Computed values

With r2SCAN+rVV10, we obtain for a neutral Pb atom on Si's site in clean Si(001)-2×1 with +3.0% in-plane biaxial strain (2.51 nm² surface cell) a mean Pb–host bond length with Pb in the top atomic layer of 2.80 Å, a bond length averaged over all bonds from a second-atomic-layer Pb atom to the host lattice of 2.69 Å, a mean nearest-neighbour Pb–host distance in the third atomic layer, between dimer rows of 2.66 Å, an average length of the Pb–host bonds in the third atomic layer, directly beneath a dimer row of 2.85 Å, a mean bond length of Pb to its host neighbors in the fourth layer, inter-row site of 2.64 Å and an average length of the Pb–host bonds in the fourth atomic layer, directly beneath a dimer row of 2.62 Å.